Calculated properties

Calculations on Pt5Be4Zn in P4/mmm with r2SCAN yield an interband ε2 (3 eV) of 11 and an interband ε2 (5 eV) of 6.8. With r2SCAN, we obtain for the Sc-Ag-Al compound Sc6Ag2Al in Immm, orthorhombic a states at the Fermi level of 0.81 per eV per atom. With r2SCAN, we obtain for the 119Sn Mössbauer spectrum of barium iridium tin germanide (BaIrSn2Ge) in I4mm, tetragonal an isomer shift against CaSnO3 or SnO2 (Sn) of 2.08 mm/s, a quadrupole splitting (Sn) of -2.29 mm/s, a field gradient Vzz (Sn) of 27.6 ×10²¹ V/m² and a field gradient's asymmetry (Sn) of 0.11. Calculations on the Rh-Hg compound RhHg2 in P4/mmm, tetragonal with r2SCAN yield an absorption of a small sphere in water (400 to 700 nm) of 25 μm²/μm³ and an absorption of a small sphere in water (700 to 1350 nm) of 8.3 μm²/μm³. With r2SCAN, we obtain for barium mercury palladium fluoride (BaHgPdF6) in C2, monoclinic a field gradient Vzz (Ba) of -8.70 ×10²¹ V/m², a field gradient's asymmetry (Ba) of 0.23, a quadrupole coupling size (Ba) of 49.6 MHz and a highest NQR line (Ba) of 25.0 MHz. With r²SCAN+rVV10, we obtain for potassium gallium antimonide (KGaSb) in Pmmn, orthorhombic a mean Bader charge (K) of 0.76 e, a mean Bader charge (Ga) of 0.09 e and a mean Bader charge (Sb) of -0.85 e. Calculations on C3GeTi6 in P21/m, monoclinic with r2SCAN yield an interband ε2 (3 eV) of 13 and an interband ε2 (5 eV) of 11. With r2SCAN, we obtain for scandium tungsten carbide (Sc2WC3) in Pbam, orthorhombic a volume of 12.0 Å³/atom.